DFT results

Crystal, Symmetry, System, Method, Remark, Result, expt.
α-cristobalite SiO2(101) with 4.9 single silanols per nm², -, "C atom (in a molecule with no bond to the surface; bonded to 2 H, N and C; one of 8 alike) of intact adsorbed Hf(NEt2)4, coverage 0.61 per nm²", r2SCAN on r2SCAN+rVV10 geometries, "at best metastable, as a reacted form is lower", "atoms-in-molecules (AIM) charge on C in the ground state 0.44 e; C Bader charge (core-hole state, incl. hole charge) -0.71 e; ΔN_Bader of the adsorbate (core-hole state minus ground state, overestimates charge transfer) 0.06; range of initial-state C 1s core-level shifts among like atoms (max − min) 0.75 eV", -
phosphosilicate glass (PSG) with P:Si = 1:8 (Si32P4O74 model), -, "reaction P-O + NH3 → P-NH2 + H-O of one molecule with one P-O bond, unreacted molecule beside one P–O bond (1.59 Å, chosen for a low saddle-point energy), P under attack 4-fold coordinated by O, leaving O 2-fold by P at 132° to the bond", r2SCAN+rVV10, the glass is a bond-switching model, d(P–O) between the attacked and leaving atoms 1.59 Å; d(P–N) between the attacked atom and the N from the molecule 3.79 Å; N(molecule)–H(transferred) distance 1.02 Å; O(leaving)–H(transferred) distance 3.35 Å, -
low-density amorphous InGaZnO4 (5.24 g/cm³), -, "Zn atom (neighbours O at 1.81, 1.85 and 1.97 Å; nearest metal Ga at 2.89 Å; 2.44 Å from the defect) at an O vacancy (charge +2; the missing O was bonded to 2 In and 2 Zn; nearest metals In at 2.4 Å, Zn at 2.4 Å, Zn at 2.5 Å, In at 2.7 Å and Ga at 3.4 Å)", HSE06 ΔSCF on r2SCAN geometries, "not checked against measurements; a learned potential made the glass; without the cell's charged background, about 0.2 eV higher per unit of positive charge", Zn 2p BE shift vs. mean Zn BE of the defect-free film 0.83 eV, -
I2 intrinsic stacking fault on (0001) in a random hcp Ru0.917Ti0.083 alloy, -, no solute redistribution, r2SCAN, rough, excess volume of the fault per unit area 0.07 Å, -
amorphous Ga2O3, -, "H atom (of a hydroxyl; nearest O at 0.977 and 1.73 Å; its O has Ga at 1.88 Å (which has 4 O), Ga at 2.08 Å (5 O)) at interstitial H (charge +1; as a hydroxyl; nearest metals Ga at 2.4 Å, Ga at 2.5 Å, Ga at 2.5 Å, Ga at 2.7 Å and Ga at 2.8 Å)", r2SCAN, "such values missed their lab check, which had only other elements; a learned potential made the glass", ²H C_Q 0.245 MHz; asymmetry parameter η of the electric field gradient tensor 0.07, -
ZB GaAs, -, point defect Ti_Ga, HSE06, "spin-orbit coupling matters here, and is left out; less sure for a partly filled d or f shell; this method missed its lab check", (+/0) charge transition level above the VBM 0.27 eV; (+/0) charge transition level below the CBM 1.09 eV; (0/−) charge transition level above the VBM 1.20 eV; (0/−) charge transition level below the CBM 0.15 eV, "GaAs (F-43m): defect level above the valence band = 0.6 eV (for Ti, donor, Ti3+/Ti4+, Ga site, capacitance spectroscopy), defect level below the conduction band = 1 eV (for Ti, donor, substitutional, DLTS and capacitance transient), defect level above the valence band = 1.29 eV (for Ti, acceptor (-/0), substitutional on cation site)"
amorphous In-Zn mixed oxide with a molar In-to-Zn ratio of 1:5, -, "O atom (bonded to 1 In and 3 Zn; 2.74 Å from the defect) at interstitial H (charge -1; as a hydroxyl; nearest metals Zn at 2.4 Å, Zn at 2.5 Å, In at 2.6 Å, Zn at 2.7 Å and In at 2.9 Å)", r2SCAN, "such values missed their lab check; a learned potential made the glass; it may ionize in a larger cell; metals trap two of the electrons, and in HSE06 such forms are almost never as stable as charge +1", electric quadrupole coupling constant C_Q of the O-17 nucleus 2.33 MHz; asymmetry parameter η of the electric field gradient tensor 0.63, -
SiC, F-43m, "slip by 1/6[11-2] on (111), in the glide set, with 2×10²⁰ free electrons per cm³", HSE06 on r2SCAN geometries, not checked against measurements, "unstable stacking energy, atoms relaxed only perpendicular to the fault plane 3138 mJ/m²; γ-surface energy at the full slip vector, atoms relaxed only perpendicular to the slip plane 17.2 mJ/m²", -
Ru(0001) slab with an ordered (2×2) overlayer of O adatoms in threefold hcp positions (¼ monolayer), -, "C atom (bonded to 2 H, and to 3 Ru of the surface) of intact adsorbed CH2, coverage 0.99 × 10¹⁴ cm⁻²", RPBE ΔSCF on r2SCAN+rVV10 geometries, -, "C 1s binding energy (referenced to the Fermi level, calibrated to one measured line) 283.58 eV", -
loss of one H from AlH2(N(CH3)3)* to form AlH(N(CH3)3)* and H* on mixed Al/Co-terminated CoAl(110), -, -, RPBE//rev-vdW-DF2, this method puts whole depositions too far uphill, "energy change of the surface reaction, each species adsorbed on its own -0.40 eV", -
"AlMe3 adsorbed on GaN(10-10), with one F on each top Ga and one H on each top N", -, "coverage 1.01 per nm², reacted: split into AlC2H6F (with F from the surface, on F) and CH3 (on Ga), 1 Al-C bond opened", HSE06-D3//r2SCAN+rVV10, "not checked against measurements; counts from the monomer, though the vapour can be largely dimers; other products may be lower", "reactive chemisorption energy, gas-phase reference (negative = exothermic) -2.72 eV", -
gas-phase reaction VCl3Br → VCl3 + Br, -, -, PBE0-D3(BJ), -, V-Br bond length to the leaving ligand in the reactant 2.272 Å; total Mayer-Wiberg bond order to the leaving ligand 1.09; relaxed force constant (1/compliance constant) of the scissile bond 232 N/m; Bader fragment charge of the leaving ligand before dissociation -0.42 e; electronic dissociation energy to unrelaxed fragments 279 kJ/mol, -
lone rhodium adatom at an A step on Rh(111) whose edge has silicon in every second site, -, -, transition-state theory on RPBE with PBEsol's prefactor, "the same calculation in r2SCAN+rVV10 missed its lab check on barriers; the adatom is metastable, as it's lower once it enters or rearranges the surface; the added element's arrangement is assumed", "k_hop,down per path (T = 25 °C) 1300 s⁻¹; k_hop,down per path (T = 100 °C) 100000 s⁻¹; k_hop,down per path (T = 250 °C) 1.4e+07 s⁻¹; k_hop,down per path (T = 400 °C) 2.2e+08 s⁻¹", -
amorphous HfO2 with 6.7 OH per nm², -, "C atom (bonded to 2 C and N) of intact adsorbed aniline, coverage 0.84 per nm²", r2SCAN ΔSCF on r2SCAN+rVV10 geometries, "not checked against measurements; one small patch, and a learned potential made the glass", C 1s XPS chemical shift with respect to aniline in the gas phase (C bonded to N and 2 C) -0.79 eV; initial-state part of the C 1s shift (relative to C bonded to N and 2 C in gaseous aniline) 0.42 eV; final-state (screening) part of the C 1s shift (relative to C bonded to N and 2 C in gaseous aniline) -1.21 eV, -
tantalum substituting for titanium at the 180-degree domain wall on (100) in tetragonal PbTiO3, -, "film lattice parameters a and b pinned to SrTiO3, defect charge +1, on site (0.5, 0.5, 0.5) of the non-polar prototype cell, one defect in every 65 Å² of wall plane, wall held planar throughout its motion", r2SCAN+rVV10, "not checked against measurements; uncorrected for its images' field, which can attract the wall", "Eb (wall step through the defect, easier direction) 0.272 eV; energy barrier for the domain wall to step through the defect in the harder direction 0.274 eV; overall DW propagation barrier across the defect site (easier direction) 0.361 eV; overall energy barrier for the domain wall to pass the defect, harder direction 0.361 eV", -
monoclinic HfO2(010) between TiN(001) electrodes, -, Ti atom (bonded to 6 N at 2.09 to 2.14 Å; 4.2 Å into the electrode from the electrode's outer plane) in a stack, PBEsol ΔSCF on r2SCAN geometries, "atoms' shifts narrowly missed their lab check; one small model of the interface; the stack has a lower, rebuilt form", "Ti 2p3/2 binding energy relative to the Fermi level, calibrated to one measured line 455.52 eV; shift in Ti 2p binding energy from its average over the electrode's interior titanium atoms 0.00 eV; initial-state component of the titanium 2p chemical shift from the mean peak position inside the electrode 0.00 eV; Ti 2p BE shift due to final-state effects, relative to the mean BE inside the electrode 0.00 eV", -
gas-phase reaction CH3CH(CH3)NC(CH3)NC(CH3)CH3 → CH3C(CH3)NC(CH3)N + CH3CHCH3, -, -, a collision-limit estimate on r2SCAN-D4//PBE0-D3(BJ) with Lindemann falloff, not checked against measurements, "log₁₀ kub (s⁻¹), upper bound at T = 300 °C and p(N2) = 100 Pa -5.0", -
Al-incorporated HfO2/SiO2 on Si(001), -, mean line of the regular Hf atoms inside the amorphous HfO2 in a stack, PBEsol ΔSCF on HSE06 geometries, one small model of the interface, "difference of the Hf 4f binding energy from that of gaseous HfF4 (the solid's counted from the valence band maximum of Si, and the gas's from the vacuum level) -7.60 eV", -
clean RuAl(110) slab, -, "surface Ru atom (bonded to 6 Al and 4 Ru, and to Cl of the adsorbate; level with the adsorbate-free surface's top heavy atom; one of 2 alike) beside reacted SiMe2Cl2 (split into C2H6Si (on Ru) and 2 × Cl (on Al and Ru)), coverage 1.00 × 10¹⁴ cm⁻²", r2SCAN ΔSCF on r2SCAN+rVV10 geometries, "its lab check passed, but had no case like this; other products may be lower", XPS chemical shift of Ru 3d5/2 from the substrate component -0.09 eV; ΔBE_initial(Ru 3d5/2) vs. substrate peak 0.01 eV; relaxation contribution to the Ru 3d5/2 chemical shift with respect to the substrate peak -0.10 eV, -
OH-terminated amorphous TiO2 (4.1 OH nm⁻²), -, "reaction O-H* + Ru(tmm)(CO)3 → O-Ru(CO)3(tmm·H)* (Ru(tmm)(CO)3 = tricarbonyl(trimethylenemethane)ruthenium) at a full inhibitor layer of acetic acid (bound by AcOH + OH* → C2H3O2* + H2O; 4.1 per nm²), less one molecule per cell,, 1.46 nm² supercell, gas pressure 10 Pa", transition-state theory on HSE06-D3(BJ)//r2SCAN+rVV10, not checked against measurements; one patch of a glass that a learned potential made; with estimated vibrations, "Arrhenius activation energy at 250 °C, relative to the adsorbed state 1.11 eV; log10 of the surface reaction rate constant relative to the adsorbed state, k in s⁻¹, T = 250 °C 1.7; lg(k_rev/s⁻¹), T = 250 °C 0.9; log10 of the site-normalized forward reaction rate in s⁻¹ at 250 °C, treating the reaction as irreversible -3.8", -
gas-phase dissociation SbMe3 → SbMe2 + CH3, -, -, B2GP-PLYP-D3(BJ)//ωB97X-D3(BJ), not checked against measurements, bond cleavage energy at 0 K 2.44 eV, -
diamond cubic Si, "Fd-3m, cubic", "Al_Si-Zn_Si pair, charge 0, spin 1/2, about Cs symmetry, nucleus: Si with 4 Si at 2.36 to 2.37 Å, 3.82 Å from the atom with the most spin, mean of 2 alike", DD-PBE0 on HSE06 geometries, the cell is far too small for this state; the isotropic part lacks core polarization, Fermi-contact hyperfine coupling a for silicon-29 -3.92 MHz; anisotropic HF interaction constant b for ²⁹Si (defined by A∥ = a + 2b) -2.52 MHz, -
"(Ca, Ta)-codoped w-GaN with Ca on 33.3% and Ta on 16.7% of cation sites", -, "zero stress, one Ga24Ca16Ta8N48 special quasirandom structure (SQS), single-domain", PBEsol, not checked against measurements, "piezoelectric stress constant e31 -0.31 C m⁻²; piezoelectric stress constant e15 -0.29 C m⁻²; clamped-film piezoelectric coefficient e31,f -1.14 C m⁻²", -
"loss of one H atom from adsorbed Si3H8 to the Co/Si-terminated CoSi(100) surface, leaving SiH3SiH2SiH2* and H*", -, -, RPBE//rev-vdW-DF2, it probably has a faster way to split; no saddle was found on the path, "highest energy on the proposed pathway, relative to the vapour-phase reactant -1.89 eV", -
wurtzite BeO, P63mc, "N on O's site, neutral, 1 unpaired electron, averaged over directions", PBEsol (partly with r2SCAN force constants) + T-matrix and Boltzmann transport, the same calculation in r2SCAN missed its lab check; leaves out scattering by the defect's spin or reorientation, "lattice thermal conductivity (LTC) with 1 × 10^17 defects/cm^3 at T = 300 K 370 W/(m K); κ_lat(300 K) at a defect concentration of 1×10¹⁸ cm⁻³ 364 W/(m K); κph (T = 300 K, n_def = 1 × 10¹⁹ cm⁻³) 322 W/(m K); lattice thermal conductivity (LTC) with 1 × 10^20 defects/cm^3 at T = 300 K 190 W/(m K); κ_lat(300 K) at a defect concentration of 1×10²¹ cm⁻³ 59.0 W/(m K)", -
"silicon-doped HfO2 in the polar Pca2_1 phase, Si on 6.25% of cation sites", -, "(001) film with εxx = εyy = 0% in the film plane, one Hf30Si2O64 SQS supercell, all polar units switched together via the tetragonal phase", r2SCAN+rVV10, the tetragonal structure is distorted, cell volume per cation at the saddle point 33.07 Å^3; calculated band gap Eg (at the transition state) 4.87 eV, -
"(Be, Si)-codoped AlN in the rocksalt structure (12.5% and 12.5% of cation sites, respectively)", -, "zero external stress, random alloy modelled by one Al36Be6Si6N48 SQS", r2SCAN+rVV10, -, effective coordination number (ECN) of N 5.7; mean bond length around N 1.977 Å, -
β-Si3N4, P63/m, "Se on N's site, in its lowest form at each charge", HSE06, a doubtful state; its two charges lie on unlike sites or axes; a charge isn't stable at this strain; not checked against measurements, (-1/-3) charge transition level above the VBM at -2% biaxial strain in the (001) plane 3.928 eV, -
one Mo atom on free-standing monolayer 1H-WSe2 with a vacancy of one W and three of its Se neighbours (cut from the upper face), -, -, rev-vdW-DF2 on r2SCAN+rVV10 geometries, the same calculation in r2SCAN+rVV10 missed its lab check, "E_sheet + E_free atom − E_sheet+atom at the most stable site 7.59 eV; energy at the penetration transition state, referenced to the free atom -6.22 eV; ΔE_min (ref. adatom on pristine sheet) -6.77 eV; energy change from an adatom on the pristine sheet to the transition state for crossing the sheet -5.39 eV", -
Mo in place of one Ni atom 0.7 Å below the Ni-terminated δ-Ni2Si(100) surface, -, axes b < a < c, rev-vdW-DF2, this method missed its lab check on pure metals, segregation energy relative to the equivalent site 3.8 Å below the surface (negative if this site is favored) 0.51 eV, -
gaseous SiF3(NHMe), -, name: trifluoro(methylamino)silane, CCSD(T)//ωB97X-D3(BJ), not checked against measurements; the ion is at best metastable, vertical detachment energy (VDE) of the anion 1.70 eV, -
a bilayer of α-In2Se3-type In2S3 (fourfold side down) on α-In2Se3-type In2S3 (fourfold side up) in AcBbA BcCaB stacking, -, "sites lettered from the bottom, anions in capitals, in an applied vertical field D/ε0, positive upward, atoms held fixed, steps are vacuum above minus below, without the applied field's own drop", HSE06 on r2SCAN+rVV10 geometries, not checked against measurements, electrostatic potential step at D/ε0 = -2 V/nm -3020.4 mV; electrostatic potential step at D/ε0 = 0 V/nm 22.5 mV; electrostatic potential step at D/ε0 = 2 V/nm 3064.8 mV, -